Simulation summary

compound	space group	theory	abs. cross section per particle volume (small sphere in water, 400–700 nm) [μm²/μm³]	abs. cross section per particle volume (small sphere in water, 700–1350 nm) [μm²/μm³]
TaOs3Be8	P3m1	r²SCAN	10	4.3
Ir3Ta2Mg2	No. 166	r²SCAN	10	5.5
MnW4Ta5	No. 123	r²SCAN	13	4.6
BaCaAu2Al2	P-3m1	r²SCAN	39	4.6
GaRhZr2	No. 11	r²SCAN	15	5.1
Ru2MgGe2	No. 127	r²SCAN	17	6.9
In3Mg6La2	No. 189	r²SCAN	17	5.1
Ce2YNi2Si2	R-3m	r²SCAN	16	4.1
Ga3AgY2	No. 156	r²SCAN	13	3.6
Pd5AuSb	P4/mmm	r²SCAN	19	5.5
Nb10Mo	C2/m	r²SCAN	12	4.4
Hg2Sr	No. 191	r²SCAN	30	6.0
Cu3PS4	No. 215	r²SCAN	6.2	2.3
TlMgBa	No. 129	r²SCAN	18	7.1
Pt6La2Sb	No. 12	r²SCAN	16	5.0
Ca7Sb3N2	I4/mmm	r2SCAN+rVV10	2.8	11